First-principles data

[r2SCAN meta-GGA] MnFe3AuN4 [R3m]: bulk modulus K = 151 GPa
[r2SCAN meta-GGA] tetragonal ScPa3N4(111) surface [P4/nmm, tetragonal]: surface energy per unit area = 1.76 J/m2
[RPBE] tetragonal Er2Pt9Ga3(001) surface [I4/mmm, tetragonal]: E_ads(O) from RPBE = 1.54 eV, DFT-RPBE CO adsorption energy = -0.12 eV, relative adsorption energy Ead(O) − Ead(CO) at the RPBE level = 1.65 eV
[r²SCAN+rVV10] Bi4Cu4O4S5 [I4/mmm]: magnetic moment = 0.00 μB per atom